Computed values

In2Mg2Ca3, film, in (001) orientation,, thickness t ≈ 10 Å (ordered-cell indices), Li substitution at the outermost Ca sites / PBEsol / average DOS within approximately ±0.2 eV of the Fermi level 0.669 states/eV per atom
NaNiO2 (space group Pmmn), (100) surface, 11.2 Å film / r²SCAN+rVV10 / average DOS within approximately ±0.2 eV of the Fermi level 0.280 states/eV per atom / electron spin polarization in an energy window around E_F -21.99 % / largest atomic spin magnetic moment 1.517 μ_B